First-principles data

| crystal | space group | functional | volume [Å³ per atom] |
|---|---|---|---|
| Hf4ZrNbC2N4 | Amm2 | PBEsol | 11.6 |
| Ca4In4SbAs3 | R3m | PBEsol | 27.6 |
| W2Mo3 | C2/m | PBEsol | 15.5 |
| Na3LiCl4 | Pm-3m | PET-OMat-S (machine-learned potential) | 21.8 |